Simulation summary

Crystal & Space group & Case & Method & Remark & Formation energy [eV/atom] & experiment \\
\hline
ordered Ga$_{0.2}$In$_{0.8}$As$_{0.2}$P$_{0.8}$ & No. 160 & - & DFT-PBEsol & - & -0.22 & - \\
MnRuCl$_6$ & No. 12 & - & r2SCAN+rVV10 & - & -1.07 & - \\
Cr$_6$C$_5$ & No. 12 & - & DFT-PBEsol & - & -0.08 & - \\
LiSnAs & No. 166 & - & SCAN & doubtful: it includes the strain energy of another functional's geometry & -0.40 & - \\
HfRh$_5$ & No. 65 & - & DFT-r2SCAN & - & -0.51 & - \\
Y$_3$La$_3$Ta$_2$O$_{14}$ & No. 5 & - & MACE-MPA-0 (machine-learned potential) & - & -3.56 & - \\
Mn$_2$Fe$_2$PtNi$_3$ & No. 12 & - & PET-OMat-S (machine-learned potential) & - & -0.08 & - \\
PdAg$_2$Sn$_4$ & No. 166 & - & DFT-r2SCAN & - & -0.06 & - \\
PtAg$_3$ & No. 221 & - & DFT-PBEsol & - & 0.01 & - \\
hexagonal WC & - & - & PET-MAD-S 1.6 (machine-learned potential) & - & -0.22 & formation enthalpy -38 kJ/mol (298 K) \\
CoNiInSb & No. 51 & - & DFT-HSE06 & doubtful: it includes the strain energy of another functional's geometry & -0.08 & - \\
Al7PSb6 & I-4m2 & - & PBEsol+SOC & doubtful: it includes the strain energy of another functional's geometry & -0.14 & - \\
SrRh$_2$Ga$_2$ & No. 70 & - & optB88-vdW & doubtful: it includes the strain energy of another functional's geometry & -0.67 & - \\
Hf$_7$Si & No. 139 & - & DFT-PBEsol & - & -0.03 & - \\
FeCo$_3$Au$_3$ & No. 160 & - & MS-B86bl & doubtful: it includes the strain energy of another functional's geometry & 0.18 & - \\
Mg2RuGa & P63/mmc & - & WC & doubtful: it includes the strain energy of another functional's geometry & -0.17 & - \\
ZrTaCSn & P3m1 & P3m1 order with 33% unlike pairs & MACE-MPA-0 (machine-learned potential) & - & -0.62 & - \\
WCrPt$_6$ & No. 25 & - & DFT-r2SCAN & - & -0.28 & - \\
MnNi$_2$Co & No. 139 & - & SevenNet-l3i5 (machine-learned potential) & - & -0.03 & - \\
BaCa3O4 & Cmmm & - & MACE-MPA-0 (machine-learned potential) & - & -2.86 & - \\
Nb$_2$WAl & No. 123 & - & RPA@r2SCAN & - & -0.12 & - \\
C$_{26}$H$_{10}$N$_4$S$_4$ & No. 2 & - & rVV10 & - & 0.08 & - \\
Sc3CuAu & P2/m & - & DFT-PBEsol & - & -0.34 & - \\
LiAgPbSe$_2$ & No. 13 & - & DFT-HSE06 & - & -0.62 & - \\